At the rev-vdW-DF2 level, the reaction AlH2(N(CH3)3)* → AlH2* + N(CH3)3* on Al-terminated θ-CuAl2(001) shows a Al-N distance in the transition state (breaking bond) of 3.23 Å, a magnitude of the transition state's imaginary frequency (rigid slab) of 54 cm-1, a net Bader charge on the adsorbate in the transition state of -0.06 e and a zero-point correction to the forward barrier of -0.07 eV.

According to transition-state theory on r2SCAN+rVV10, the reaction O-H* + Ru(EtCp)2 → O-Ru(EtCp)* + EtCpH (Ru(EtCp)2 = bis(ethylcyclopentadienyl)ruthenium) at a full inhibitor layer of bis(dimethylamino)dimethylsilane (bound by SiMe2(NMe2)2 + H* → SiC4H12N* + C2H7N; 2.1 per nm²), less one molecule per cell, on amorphous SiO2 with 4.1 OH per nm² (1.45 nm² cell, gas at 10 Pa) (remark: not checked against measurements; one patch of a glass that a learned potential made; the reference layer relaxed to a lower form; the slab has a lower form; with estimated vibrations) has a Arrhenius activation energy of the reaction from the adsorbed state (250 °C) of 2.23 eV, a log10 of the prefactor of the reaction from the adsorbed state in s⁻¹ (250 °C) of 11.1, a log10 of the rate constant of the reaction from the adsorbed state in s⁻¹ (250 °C) of -10.4, a log10 of the reverse rate constant in s⁻¹ (250 °C) of 6.3, a Arrhenius activation energy of desorption of the gaseous product (250 °C) of 1.48 eV and a log10 of the prefactor of desorption of the gaseous product in s⁻¹ (250 °C) of 17.7.

According to PBEsol on r2SCAN+rVV10 geometries, CaTiO3 (perovskite, 8 f.u. cell, 1 La in place of Ca, 1 Al in place of Ti) (one SQS realization, zero-stress geometry, s.g. P1, a ≤ b ≤ c in pseudocubic notation) (remark: not checked against measurements) has a mean Born effective charge of O along a of -2.99 e, a mean Born effective charge of O along b of -3.01 e and a mean Born effective charge of O along c of -3.00 e.

According to r2SCAN-D4//ωB97X-D3(BJ), gaseous Ti(NMe2)⁻ (triplet, anion of: (dimethylamido)titanium) (remark: the singlet is spin-contaminated, so the true gap is probably about twice this) has an electronic energy of the singlet relative to the triplet of 0.52 eV.

At the ωB97M-V/SMD//B3LYP-D4 with no outer waters level, the [Ge(C2H2O3)(OH)2(H2O)] species in an aqueous medium (trigonal bipyramidal, singlet, ligand bound by 1 alcohol O and 1 carboxyl O; ligand, in any protonation state: glycolate) shows an intrinsic atomic orbital charge on Ge of 1.75 e, an intrinsic atomic orbital charge on the glycolate ligand of -1.09 e, a mean intrinsic atomic orbital charge per hydroxide ligand of -0.45 e, an intrinsic atomic orbital charge on the water ligand of 0.24 e and an intrinsic atomic orbital charge on the most positive H of 0.453 e.

At the rev-vdW-DF2 level, an 8-layer stack of MoS2 in AbA BcB CaC AbA BcB CaC AbA BcB stacking (sites lettered from the bottom, anions in capitals) (remark: not checked against measurements) shows a spacing between the facing atomic planes of layers 7 and 8 (from the bottom) of 3.016 Å.

According to LAK on r2SCAN geometries, an O atom (bonded to 1 In, 1 Ga and 1 Zn; to 1 In, 1 Ga and 2 Zn without the defect; 2.57 Å from the defect) at an O vacancy holding one H (charge -1; as H on metal; the missing O was bonded to 2 In and 2 Zn; nearest metals Zn at 1.5 Å, In at 2.1 Å, In at 2.2 Å, Zn at 2.4 Å and In at 3.4 Å) in amorphous In-Ga-Zn oxide (In:Ga:Zn = 2:1:1) (remark: such values missed their lab check; a learned potential made the glass; it may ionize in a larger cell; metals trap two of the electrons, and in HSE06 such forms are almost never as stable as charge +1) has a quadrupole coupling C_Q of ¹⁷O of 5.31 MHz.

At the CCSD(T)//ωB97X-D3(BJ) level, the gas-phase dissociative ionization e⁻ + Al(SiH3)2 → Al(SiH3)⁺ + SiH3 + 2 e⁻ (remark: not checked against measurements) shows a thermochemical threshold energy at 0 K of 9.08 eV.

At the r2SCAN+rVV10 level, one Zn atom on free-standing graphene with a divacancy whose 4 rim atoms are replaced by O (at the transition state for passing through) (remark: the spin state depends on the k-mesh) shows a Hirshfeld moment of Zn of 0.12 μB and a net spin moment of 0.65 μB.

At the ωB97M-V//ωB97X-D3(BJ) level, gaseous Bi(OMe)3 (name: trimethoxobismuth) (remark: not checked against measurements) shows a vertical ionization energy of 9.72 eV, an adiabatic ionization energy of 8.84 eV, an adiabatic electron affinity of 0.74 eV and an anion vertical detachment energy of 2.46 eV.

According to HISS, H interstitial near the amorphous HfO2/amorphous In3GaZn2O8 interface (2.9 Å from interface 2 in a-HfO2, bonded to 1 O for q = +1 and to 2 Hf + 1 Zn for q = -1) (remark: one site in one model; one charge is only metastable; its depth differs with its charge; the same calculation in HSE06 missed its lab check) has a transition level above valence band of amorphous In3GaZn2O8 (+1/-1) of 4.08 eV.

At the r2SCAN+rVV10 level, the reaction Zr-O + HF → Zr-F + H-O of one molecule with one Zr-O bond in amorphous-phase Zr2Al2O7 (at one 2.12 Å bond picked for a low transition state, with the attacked Zr bonded to 6 O, and the leaving O to 2 Al and 1 Zr at angles of 108° and 130° to the bond, before the molecule comes) (remark: a learned potential made the glass) shows a Bader charge of the attacked Zr of 2.66 e and a Bader charge of the leaving O of -1.56 e.

According to HSE06 on r2SCAN geometries, an O atom (bonded to 2 In and 2 Ga at 1.89 to 2.47 Å) in amorphous mixed oxide of indium, gallium and zinc in the atomic proportions 2:2:1 (defect-free quenched configuration #4) (remark: such values missed their lab check; a learned potential made the glass) has a quadrupole coupling C_Q of ¹⁷O of 3.16 MHz.

According to r2SCAN+rVV10//rev-vdW-DF2, O2* → 2 O* on EtCp-precovered Rh(111) (1.9 EtCp/nm²) (periodic surface cell of 1.57 square nanometres) (remark: the same calculation in rev-vdW-DF2 missed its lab check on clean surfaces' barriers; the slab's lower magnetic state isn't used) has an activation barrier from the adsorbed reactant of 0.13 eV and a reverse activation barrier from the separately adsorbed products of 2.59 eV.

At the PBE0-D3(BJ) level, the gas-phase reaction Se(SH)2 → Se(SH) + SH shows a Se-S distance to the leaving ligand in the reactant of 2.189 Å, a total Wiberg-Mayer bond order to the leaving ligand of 1.01, a relaxed force constant of the bond that breaks of 213 N/m, a Bader charge on the leaving ligand in the reactant of -0.12 e and an electronic dissociation energy to unrelaxed fragments of 232 kJ/mol.

At the r2SCAN-D4//PBE0-D3(BJ) level, the gas-phase reaction [CaF2]2 → 2 CaF2 (remark: not checked against measurements) shows a dissociation enthalpy at 298 K of 272.7 kJ/mol.

According to B2GP-PLYP-D3(BJ)//ωB97X-D3(BJ), the gas-phase dissociation TMDSO → (CH3)2SiHOSiH(CH2)CH3 + H (parent molecule: 1,1,3,3-tetramethyldisiloxane) (remark: not checked against measurements) has a bond dissociation energy at 0 K of 4.22 eV.

At the r2SCAN+rVV10 level, CF4 adsorbed on bare bixbyite In2O3(111) (coverage 0.56 per nm², intact) shows a net Bader charge on the adsorbate of -0.03 e and a vacuum level shift on adsorption of -0.18 eV.

According to ωB97M-V//ωB97X-D3(BJ), the gas-phase dissociative electron attachment e⁻ + WOF4(NHMe2) → WF4(NHMe2)⁻ (as loosely held pieces) + O (remark: not checked against measurements; a ground state's spin is unsure) has a thermochemical threshold energy at 0 K of 6.08 eV.

According to B2GP-PLYP-D3(BJ)//ωB97X-D3(BJ), gaseous ReMe4⁻ (singlet, anion of: tetramethylrhenium) has an electronic energy of the triplet relative to the singlet of 0.38 eV.

At the PBE0-D3(BJ)//ωB97X-D3(BJ) level, the gas-phase dissociative electron attachment e⁻ + Hf(iPr)Cl3 → HfCl3⁻ + iPr (remark: not checked against measurements) shows a thermochemical threshold energy at 0 K of 1.73 eV.

At the r2SCAN+rVV10 level, the reaction Hf(NMe2)4 → C8H23HfN4* + H* (by C-H scission; Hf(NMe2)4 = tetrakis(dimethylamido)hafnium) at a full inhibitor layer of diethyl sulfide (bound by Et2S → C2H5S* + C2H5*; 2.7 per nm²), less one molecule per cell, on clean (110) facet of W (1.48 nm² periodic slab model) (remark: an unconfirmed saddle; the inhibitors move aside, over an unknown barrier) shows a reacting C-H distance at the transition state of 1.55 Å, a reacting H-W distance at the transition state of 1.82 Å and a reacting C-W distance at the transition state of 2.59 Å.

At the r2SCAN level, a P_Ni center in Ni2Si (Pnma) (Wyckoff 4c site of Ni, shortest interatomic distance 2.32 Å (to Si)) (remark: not checked against measurements) shows a formation energy relative to that of P's most stable site (extreme Ni-rich limit, where a native defect costs no energy) of 3.79 eV, a formation energy relative to that of P's most stable site (extreme Si-rich limit, where a native defect costs no energy) of 0.44 eV and a formation energy relative to that of P's most stable site (chemical potentials midway between their two extremes) of 2.11 eV.

At the r2SCAN on r2SCAN+rVV10 geometries level, a proton bonded to O at the 180° domain wall on (010) in polar orthorhombic (Pca2₁) HfO2 (DW type: locally Pbca with tetragonal pattern inverted and no polar-layer offset, charge: +1, defect position in nonpolar parent cell: (0.25, 0.75, 0.25), site: 3-fold O, DW area per defect: 53 Å², DW motion: O through the cation plane) (remark: not checked against measurements) shows a barrier for the same area of wall without the defect of 0.856 eV.

At the PBE0-D3(BJ)//ωB97X-D3(BJ) level, gaseous FeH2(CO)4 (name: tetracarbonyldihydridoiron) (remark: not checked against measurements; a ground state's spin is unsure) shows an adiabatic ionization energy (the cation is rearranged) of 7.71 eV.

At the r2SCAN level, wurtzite Al0.67Sc0.33N with Be on 6.25% of the cation sites and compensating vacancies on 2.08% of the N sites (stress-free, one quasi-random Al29Sc16Be3N47 cell) shows a static permittivity perpendicular to c (at fixed strain) of 9.87 and a static permittivity along c (at fixed strain) of 13.13.

At the r2SCAN+rVV10 level, AlN (wurtzite), O content 6.25% of anion sites, compensating cation vacancies 2.08% of cation sites ((0001)-oriented film, 0% biaxial strain, Al47N45O3 supercell) shows a volume per cation site of 20.70 Å³, a c/a ratio of 1.599, a mean internal parameter u of 0.3824 and a mean in-plane stress (positive if tensile) of 0.0 GPa.

At the PBEsol ΔSCF on r2SCAN+rVV10 geometries level, a surface Al atom (bonded to 6 Ru and 3 Al, and to C and Co of the adsorbate; 0.1 Å below the adsorbate-free surface's top heavy atom) beside reacted Co(CO)3(NO) (split into C2CoNO3 (on Al and Ru) and CO (on Ru)) on clean RuAl(110) slab (coverage 1.00 × 10¹⁴ cm⁻²) (remark: its lab check passed, but had no case like this; other products may be lower) shows a core-level Al 2p3/2 binding-energy shift (relative to the substrate's own line) of 0.41 eV.

According to ωB97M-V//ωB97X-D3(BJ), gaseous HfI3 (name: hafnium triiodide) (remark: a ground state's spin is unsure; spin-contaminated) has a change in the anion's energy on relaxing from the neutral's geometry of -0.17 eV.

At the r2SCAN ΔSCF on r2SCAN+rVV10 geometries level, an O atom (in NO; bonded to N) of reacted FNO (split into F (on Cu) and NO (on Cu)) on uncovered (111) face of copper (coverage 1.14 × 10¹⁴ cm⁻²) (remark: its lab check passed, but had no case like this; other products may be lower) shows a core-level O 1s binding energy (from the Fermi level, calibrated to one measured line) of 530.54 eV.

At the r2SCAN+rVV10 + transition-state theory with a kT/h prefactor level, V_O near the a-Al2O3/a-InGa3Zn2O8 interface (0.7 Å into the amorphous Al2O3 from interface 1, total charge 0, reaction: the O vacancy + H2 → 2 H on its cations) (remark: one path at one site in one model; the reactants have a lower arrangement; not checked against measurements) shows a log10 of the zero-point-corrected forward rate per second (at 125 °C) of 9.5 and a log10 of the zero-point-corrected forward rate per second (at 400 °C) of 11.1.

According to r2SCAN-D4//ωB97X-D3(BJ), the gas-phase dissociation ZnMe(NiPr2) → Zn(NiPr2) + CH3 (remark: not checked against measurements) has a bond dissociation energy at 0 K of 3.05 eV.